Simulation summary

LAK on r²SCAN geometries gives an O atom (bonded to 1 In and 2 Ga at 1.85 to 2.08 Å) in low-density a-InGaZnO4 (ρ = 5.24 g/cm³) (defect-free quenched configuration #3) (remark: such values missed their lab check; a learned potential made the glass) an oxygen-17 quadrupolar coupling C_Q of 5.68 MHz.